{"formula": "TaN(001)/amorphous Al2O3/TaN(001) with an excess of 4.8 O atoms nm⁻²", "case": "Al atom (bonded to 4 O at 1.74 to 1.79 Å; 3.6 Å into the amorphous Al2O3 from the electrode's outer plane) in a stack", "xc": "r2SCAN ΔSCF", "remark": "atoms' shifts narrowly missed their lab check; one small model of the interface; the stack has a lower, rebuilt form; the oxide's binding energies are probably too high", "Al 2p CEBE (zero at EF, scale calibrated to one measured line) [eV]": 74.87}
{"formula": "α-quartz silicon(IV) oxide", "case": "complex of a missing O atom and Sn on the Si site, spin state with total moment 0 μB for defect charge 0 and 1 μB for defect charge -1", "xc": "r2SCAN meta-GGA", "remark": "such energies were too low in their lab check", "Franck-Condon photoionization energy for electron release from charge -1 [eV]": 2.77, "vertical emission energy for radiative capture of a hole by the defect in charge state -1 [eV]": 3.84}
{"formula": "hydroxylated anatase TiO2(001), with 4.7 terminal OH per nm²", "case": "O atom (in C9H21O6Ti; bonded to H and O; donating an H bond to O) of the adsorbed product of the step O-Ti(OiPr)3* + O3 → O-Ti(OiPr)2(OCMe2-OOOH)* (earlier: Ti(OiPr)4 binds at O-H and loses OiPr as iPrOH), coverage 0.78 per nm²", "xc": "r2SCAN ΔSCF on r2SCAN+rVV10 geometries", "remark": "not checked against measurements; the real surface's full reconstruction is left out; the product may have lower forms", "initial-state component of the O 1s binding-energy shift with respect to O bonded to one other O in the free O3 molecule [eV]": -1.00}
{"formula": "amorphous InZnO_x (In/Zn = 1/3)", "case": "Zn atom (bonded to 4 O at 1.93 to 2.05 Å), no defects, quench #2", "xc": "r2SCAN meta-GGA", "remark": "such values missed their lab check; a learned potential made the glass", "⁶⁷Zn quadrupole coupling constant (C_Q) [MHz]": 18.4, "EFG asymmetry parameter η": 0.76}